At the LC-ωPBE-D3(BJ)/SMD//B3LYP-D4 level, Ge-H oxidation of the Ge model cluster GeH(GeH3)(OH)-H by HO2⁻(aq) (3 further explicit waters, etchant at 1 mol/L, multistep oxidation) (remark: this method missed its lab check) shows a Gibbs free energy of association of the separated reactants into the reactant complex at 25 °C of 13.9 kJ mol⁻¹, a G(adduct intermediate) − G(separated reactants) at 25 °C of 20.0 kJ mol⁻¹, a Gibbs free energy change from the free reactants to the second transition state (H–O bond forms as the Ge–H and O–O bonds break) at 25 °C of 136.7 kJ mol⁻¹ and a ΔG_PC relative to isolated reactants (T = 25 °C) of -356.7 kJ mol⁻¹.